DFT results

[r2SCAN] RuAl (space group Pm-3m), free-standing 0.57 nm diameter [111] nanowire, 10 atoms per repeat, as Al5Ru5 (remark: magnetic here, unlike the bulk, perhaps spuriously): average change in bond distances from the unrelaxed bulk cut to the optimized geometry = -1.1 %, maximum internuclear distance across the wire = 4.6 Å